With PBEsol, we obtain for the (001) facet of PtSn4 intermetallic (space group Ccce) (d_slab = 12.8 Å) a mean distance to the nearest neighbour of 2.696 Å, a distance between the film's outermost nuclei of 11.58 Å and a shortest distance between two atoms of 2.634 Å. With r2SCAN, we obtain for CaLi2SiO4 (100) (space group I-42m) (d_slab = 10.1 Å) a mean distance to the nearest neighbour of 1.789 Å, a distance between the film's outermost nuclei of 9.364 Å and a shortest distance between two atoms of 1.612 Å. Calculations on the (100) facet of Ga2Ta3 intermetallic (space group P4/mbm) (d_slab = 10.2 Å) with PBEsol yield a mean distance to the nearest neighbour of 2.584 Å, a distance between the film's outermost nuclei of 9.056 Å and a shortest distance between two atoms of 2.469 Å. With PBE+D3(BJ), we obtain for an atomically thin sheet of WNbS2Se2 (space group Cm) (2-layer) a mean distance to the nearest neighbour of 2.471 Å, a height between the outermost atoms of 9.540 Å and a mean spacing of the layers of 6.119 Å.